Simulation summary

compound; space group; system; theory; remark; result; experimental value
Ti₃C₂N; No. 164; -; r²SCAN; -; total magnetic moment per atom 0.00 μB/atom; -
Ag₂Li₂RbBr₅; No. 5; -; r²SCAN; -; total magnetic moment per atom 0.00 μB/atom; -
Mn₂BiLaO₆; No. 31; -; GGA-PBE; -; formation energy per atom -2.00 eV per atom; -
barium cerium oxide; No. 148; -; GGA-PBE; -; "mass density 5.73 g/cm3; formation energy with respect to competing phases 46 meV atom⁻¹; energy of cohesion 6.24 eV per atom"; BaCeO3 (tetragonal): density = 6.363 g/cm³
Co₃Ta₄B₂; No. 65; -; GGA-PBE; -; total magnetic moment per atom 0.00 μB/atom; -
CuTeCl6; C2; -; r²SCAN; -; V/N 28.1 Å^3/atom; -
BiCs; No. 76; -; GGA-PBE; -; formation energy per atom -0.36 eV per atom; -
discandium carbide; No. 164; -; GGA-PBE; -; computed electronic band gap 0.00 eV; -
Y3SiBi2; Cmcm; -; r²SCAN; -; V/N 28.4 Å^3/atom; -
Mn₅GeO₈; No. 5; -; r²SCAN; -; "mass density 5.06 g/cm3; formation energy with respect to competing phases 71 meV atom⁻¹; energy of cohesion 4.98 eV per atom; DOS at E_F 0.12 per eV per atom"; -
cobalt(II) metasilicate; No. 15; -; r2SCAN+U; -; computed minimum direct band gap 3.13 eV; -
KSb(AsO4)2; R-3; -; r²SCAN; -; total magnetic moment per atom 0.00 μB/atom; -
ZnNi₂ZrSb₂; No. 122; -; GGA-PBE; -; formation energy per atom -0.48 eV per atom; -
B₁₂Bi; No. 166; no spin; r2SCAN+rVV10; -; "mass density 4.36 g/cm3; energy of cohesion 5.90 eV per atom"; -
LiAgAl2S4; Pc; -; GGA-PBE; -; total magnetic moment per atom 0.00 μB/atom; -
PdAu; I41/amd; -; r²SCAN; -; total magnetic moment per atom 0.00 μB/atom; -
PbSm₃C; No. 221; -; r²SCAN; 4f moments left out; total magnetic moment per atom 0.00 μB/atom; -
Sc₂CuS₃Cl; No. 166; -; HSE; -; computed minimum direct band gap 1.56 eV; -
MnAgF₅; No. 15; -; r²SCAN; the magnetic order is undecided; "largest local moment 2.40 μB; net magnetization 0.00 T; energy of the lowest non-ferromagnetic order relative to the ferromagnetic state 0.0 meV per magnetic atom"; -
RhNbO4; I41md; -; r²SCAN; -; ε_∞ (r2SCAN) 8.65; -
MgBa; No. 221; -; r²SCAN; -; "mass density 3.19 g/cm3; formation energy with respect to competing phases 20 meV atom⁻¹; energy of cohesion 1.93 eV per atom; DOS at E_F 0.77 per eV per atom"; -
Ta₂TlCsS₆; No. 156; -; r²SCAN; -; total magnetic moment per atom 0.00 μB/atom; -
CoKCl₃; No. 167; -; r2SCAN+U fit to orders; -; "magnon bandwidth from energy mapping 44 meV; Curie-Weiss temperature from energy mapping -296 K; spin-wave velocity (total-energy mapping) 19.0 km/s; Néel temperature in the mean-field approximation from a fit to the energies of magnetic configurations 255 K"; -
Ag₂BaO₂; No. 141; -; HSE; -; "computed minimum direct band gap 3.09 eV; mass density 6.79 g/cm3"; -